formula; case; theory; remark; cell length a [angstrom]; unit-cell parameter c [angstrom]
wurtzite-structure AlN containing 16.7 at.% magnesium and 16.7 at.% hafnium relative to total cations; (0001) film, in-plane biaxial strain -1%, a single quasi-random Al₃₂Mg₈Hf₈N₄₈ configuration; r2SCAN meta-GGA; not checked against measurements; 3.207; 5.095